Simulation summary

Task: estimate the r²SCAN+rVV10 result for the etch step (*O)3Si(OH) + HF(g) + HF(g) → (*O)3SiF + HF(g) + H2O(g) (HF replacing OH, with a second HF as the proton's relay) on a-SiO<sub>2</sub> (1.4 free OH nm⁻²) (scission of the 1.62 Å bond at the Si with starting Si-O bonds of 1.62, 1.64, 1.64 and 1.66 Å, in-plane cell area 1.45 nm²) (remark: one patch of a glass that a learned potential made; one site of one small amorphous model; other bonds change too; the surface is metastable, as it has a lower form).
Answer: barrier ZPE correction (referenced to the adsorbed initial state) -0.07 eV, ZPE correction to the transition-state energy relative to the separated reactants 0.12 eV and change in zero-point energy from isolated reactants to isolated products 0.03 eV

Q: What does r²SCAN+rVV10 give for the etch step (*Si)2(*SiH)GeH + Cl2(g) → (*Si)2GeHCl + *SiHCl (Cl2 breaking the Ge-Si dimer bond) on Si<sub>0.5</sub>Ge<sub>0.5</sub>(100) 2×1 with a single H bonded to each dimer atom (reactant-state bonds at one Ge centre: r(Ge–H) = 1.54 Å, r(Ge–Si) = 2.40/2.41/2.44 Å, cell area = 1.22 nm²) (remark: one random arrangement of the alloy)?
A: The ZPE correction to E<sub>a</sub> (from the adsorbed state) is 0.00 eV, the zero-point energy correction to the transition-state energy, relative to the separated reactants is 0.00 eV, the ZPE contribution to the adsorption energy of the unreacted adsorbed state is 0.01 eV and the ΔZPE of reaction (separated reactants → product) is 0.05 eV.

Task: estimate the r²SCAN+rVV10 result for the etch step (*Si)GeHCl2 + HCl(g) → *SiH + GeHCl3(g) (HCl breaking the last Ge-Si back bond) on Si(111) with a monolayer of H (one on each outermost Si atom) (in-plane cell area of 1.15 nm²).
Answer: barrier ZPE correction (referenced to the adsorbed initial state) -0.07 eV, ZPE correction to the transition-state energy relative to the separated reactants -0.04 eV, ZPE(adsorbed reactant state) − ZPE(separated reactants) 0.03 eV and change in zero-point energy from isolated reactants to isolated products 0.05 eV

Q: What does r²SCAN+rVV10 give for the etch step SF4(g) → F (on 1 Mg) + SF3 (on 2 Mg and 1 O) (SF4 breaking its S-F bond) on bare MgO(100) (1.41 nm² cell) (remark: the path starts from an adduct; the saddle covers only a later part of the step)?
A: The barrier ZPE correction (referenced to the adsorbed initial state) is 0.00 eV.

Task: estimate the r²SCAN+rVV10 result for the reaction C5H5* → C5H4* + H* (ligand's decomposition on a metal; following CpH → C5H5* + H) on pristine Ir(111) surface (surface supercell of 1.02 nm²).
Answer: change in activation barrier due to zero-point energy -0.19 eV and ZPE(final state) − ZPE(initial state) -0.16 eV

Q: What does r²SCAN+rVV10 give for the reaction OMe* + H* → MeOH (ligand's removal by adsorbed hydrogen; following MeOH → OMe* + H*) on pristine Rh(111) surface (surface supercell of 0.99 nm²) (remark: r2SCAN+rVV10's magnetism here may be an artefact)?
A: The change in activation barrier due to zero-point energy is -0.10 eV and the ZPE contribution to the reaction energy, taken to the separated products is 0.09 eV.

Q: What does r²SCAN+rVV10 give for the etch step (*Ge)3GeH + H2O(g) → (*Ge)2GeH(OH) + *GeH (H2O breaking the Ge-Ge back bond) on Ge(111) with a monolayer of H (one on each outermost Ge atom) (in-plane cell area of 1.25 nm²)?
A: The barrier ZPE correction (referenced to the adsorbed initial state) is -0.09 eV, the ZPE correction to the transition-state energy relative to the separated reactants is -0.06 eV, the ZPE(adsorbed reactant state) − ZPE(separated reactants) is 0.03 eV and the ΔZPE of reaction, from isolated reactants to product is 0.00 eV.

Task: estimate the r²SCAN+rVV10 result for the reaction AsH3(g) → AsH2* + H* (dissociative adsorption; AsH2 goes to the In atom and H to the P atom) at two top atoms that surface each other across a trough (bare In and bare P) on clean InP(110) surface (simulation cell of area 1.47 nm²).
Answer: ZPVE correction to ΔE‡ referenced to the adsorbed reactants -0.10 eV, zero-point energy correction to the transition-state energy relative to the separated reactants -0.05 eV, vibrational zero-point contribution to the adsorption energy ΔE<sub>ads</sub> in the pre-reaction complex 0.05 eV and zero-point correction to the reaction energy (from the separated reactants to the product) 0.04 eV

Q: What does r²SCAN+rVV10 give for the reaction Cl* + H* → HCl(g) (recombinative desorption) at neighbouring atoms of two dimers in one row (Si-Cl and Sn-H) on Si(001)-(2×1):H surface, apart from the reacting sites (surface supercell of 2.36 nm²) (remark: the saddle may be that of another motion)?
A: The change in activation barrier due to zero-point energy is -0.02 eV.

Q: What does r²SCAN+rVV10 give for the etch step (*N)2(*NH)SiF + H2O(g) → (*N)2SiF(OH)···*NH2 (H2O adding across the Si-N back bond (to *NH); biaxially strained by +4%) on NH<sub>2</sub>/NH-terminated β-Si<sub>3</sub>N<sub>4</sub>(0001) (6.0 NH<sub>2</sub>/nm², 6.0 NH/nm²) (in-plane cell area of 1.62 nm²)?
A: The barrier ZPE correction (referenced to the adsorbed initial state) is -0.06 eV, the ZPE correction to the transition-state energy relative to the separated reactants is 0.01 eV, the ZPE(adsorbed reactant state) − ZPE(separated reactants) is 0.06 eV and the ΔZPE of reaction, from isolated reactants to product is 0.15 eV.

Task: estimate the r²SCAN+rVV10 result for the reaction GeH4(g) → GeH3* + H* (dissociative adsorption) at the two atoms of one dimer (bare Si and bare Si) on clean silicon (001) 2×1 surface with one gallium atom in the nearest like top-layer site not bonded to the site (surface supercell of 2.36 nm²).
Answer: zero-point vibrational contribution to the activation energy out of the adsorbed precursor state 0.00 eV, zero-point energy correction to the transition-state energy relative to the separated reactants 0.00 eV, change in the pre-reaction adsorption energy on including ZPE 0.01 eV and ΔZPE of reaction (separated reactants → product) 0.05 eV

Q: What does r²SCAN+rVV10 give for the ligand transfer O* + SF4 → O-SF3* + F*, which hands F to a top Zn atom (originally bonded to 3 O) on clean w-ZnO(10-10) (cell area 1.34 nm²)?
A: The ZPE correction to E<sub>a</sub> (from the adsorbed state) is 0.00 eV, the zero-point energy correction to the transition-state energy, relative to the separated reactants is -0.01 eV, the ZPE contribution to the adsorption energy of the unreacted adsorbed state is -0.01 eV and the ΔZPE of reaction (separated reactants → product) is 0.00 eV.

Task: estimate the r²SCAN+rVV10 result for the reaction H* + H* → H2(g) (recombinative desorption) at the two atoms of one dimer (Si-H and Si-H) on otherwise clean Si(001)-2×1 with one P atom occupying the closest equivalent top site that is not bonded to the site (surface supercell of 2.36 nm²).
Answer: change in activation barrier due to zero-point energy -0.10 eV and ZPE contribution to the reaction energy, taken to the separated products -0.16 eV

Task: estimate the r²SCAN+rVV10 result for the etch step (*C)3Si(OH) + HF(g) → (*C)2SiF(OH) + *CH (HF breaking the Si-C back bond) on 4H-SiC(0001), with one OH on each top Si atom (0.98 nm² cell) (remark: on the hexagonally stacked one of this polytype's two terraces).
Answer: barrier ZPE correction (referenced to the adsorbed initial state) -0.12 eV, ZPE correction to the transition-state energy relative to the separated reactants -0.03 eV, ZPE(adsorbed reactant state) − ZPE(separated reactants) 0.09 eV and ΔZPE of reaction, from isolated reactants to product 0.12 eV

Q: What does r²SCAN+rVV10 give for the etch step HF(g) → F (on 1 Al) + H (on 1 Al and 2 Ni) (HF breaking its H-F bond) on bare NiAl(110) (0.92 nm² cell)?
A: The ZPE correction to E<sub>a</sub> (from the adsorbed state) is -0.14 eV, the zero-point energy correction to the transition-state energy, relative to the separated reactants is -0.11 eV, the ZPE contribution to the adsorption energy of the unreacted adsorbed state is 0.03 eV and the ΔZPE of reaction (separated reactants → product) is -0.04 eV.

Task: estimate the r²SCAN+rVV10 result for the etch step *ReF2 + *F → ReF3(g) (the Re is an adatom, and takes F from the terrace) on Re(0001) with 1.0×10¹⁴ cm⁻² F adsorbed on the terrace (cell area 1.05 nm²).
Answer: change in zero-point energy from initial state to transition state -0.01 eV

Task: estimate the r²SCAN+rVV10 result for the etch step *RuO + *Cl → RuOCl(g) (the Ru is an adatom, and takes Cl from the terrace) on Ru(0001) with 6.0 Cl per nm² on its terrace (1.01 nm² cell) (remark: other bonds change too).
Answer: ΔZPE from the path's initial state to the transition state -0.01 eV

Task: estimate the r²SCAN+rVV10 result for the etch step *NbBr + *Br → NbBr2(g) (the Nb is an adatom, and takes Br from the terrace) on Nb(110) with 3.3×10¹⁴ cm⁻² Br adsorbed on the terrace (cell area 1.23 nm²).
Answer: change in zero-point energy from initial state to transition state 0.00 eV

Task: estimate the r²SCAN+rVV10 result for the ligand transfer F* + Zn(CH3)2 → CH3* + ZnF(CH3), which hands CH3 to a top Al atom (originally bonded to 3 O and 3 F) on α-Al<sub>2</sub>O<sub>3</sub>(0001) slab with a fluorinated surface holding 15.3 F per nm² (cell area 1.37 nm²).
Answer: ZPE correction to E<sub>a</sub> (from the adsorbed state) -0.01 eV, zero-point energy correction to the transition-state energy, relative to the separated reactants 0.02 eV and ZPE contribution to the adsorption energy of the unreacted adsorbed state 0.03 eV

Q: What does r²SCAN+rVV10 give for the reaction O-ZnEt* + H2O → O-Zn(OH)* + C2H6 (co-reactant's ligand exchange; following O-H* + ZnEt2 → O-ZnEt* + C2H6; the grafted Zn is bonded to two O of the surface) on amorphous InGaZnO4 with 6.9 OH per nm² (1.16 nm² cell) (remark: one patch of a glass that a learned potential made)?
A: The zero-point vibrational contribution to the activation energy out of the adsorbed precursor state is -0.12 eV, the zero-point energy correction to the transition-state energy relative to the separated reactants is 0.00 eV, the change in the pre-reaction adsorption energy on including ZPE is 0.13 eV and the zero-point correction to ΔE<sub>rxn</sub>, from the separated reactants to the separated products is 0.09 eV.

Q: What does r²SCAN+rVV10 give for the etch step *TiF + *O + HF(g) + HF(g) → *TiF-F + *O-H + HF(g) (HF splitting its H-F bond over TiF and O, with a second HF as the proton's relay) on fluorinated rutile TiO2(110), with 5.2 terminal F and 5.2 bridging F per nm² (1.15 nm² cell) (remark: sensitive to the slab's thickness; the surface is metastable, as it has a lower form)?
A: The ZPE correction to E<sub>a</sub> (from the adsorbed state) is -0.08 eV, the zero-point energy correction to the transition-state energy, relative to the separated reactants is 0.07 eV, the zero-point correction to the co-adsorption energy of both molecules before reaction is 0.15 eV and the change in zero-point energy from the separated reactants to the separated products is 0.15 eV.

Task: estimate the r²SCAN+rVV10 result for the etch step CH3F(g) → CH3 (on 3 Ti) + F (on 3 Ti) (CH3F breaking its C-F bond) on clean (0001) surface of titanium (cell area 1.19 nm²) (remark: r2SCAN+rVV10's magnetism here may be an artefact).
Answer: ZPE correction to E<sub>a</sub> (from the adsorbed state) -0.08 eV, zero-point energy correction to the transition-state energy, relative to the separated reactants -0.05 eV, ZPE contribution to the adsorption energy of the unreacted adsorbed state 0.03 eV and ΔZPE of reaction (separated reactants → product) -0.08 eV

Q: What does r²SCAN+rVV10 give for the reaction BH3(g) → BH2* + H* (dissociative adsorption; BH2 goes to the As atom and H to the Si atom) at the two atoms of one dimer (bare Si and bare As) on adsorbate-free Si(001)-(2×1) (surface supercell of 2.36 nm²) (remark: the adsorbed state is at another site; the saddle may be that of another motion)?
A: The zero-point vibrational contribution to the activation energy out of the adsorbed precursor state is -0.03 eV.

Task: estimate the r²SCAN+rVV10 result for the ligand transfer F* + Al(CH3)3 → CH3* + AlF(CH3)2, which hands CH3 to a top Hf atom (originally bonded to 5 F and 3 O) on fluorinated m-HfO<sub>2</sub>(-111) with 18.3 F/nm² (cell area 1.31 nm²) (remark: the starting site has a lower form; the surface is metastable, as it has a lower form).
Answer: ZPE correction to E<sub>a</sub> (from the adsorbed state) 0.04 eV, zero-point energy correction to the transition-state energy, relative to the separated reactants 0.09 eV, ZPE contribution to the adsorption energy of the unreacted adsorbed state 0.04 eV and change in zero-point energy from the separated reactants to the separated products 0.02 eV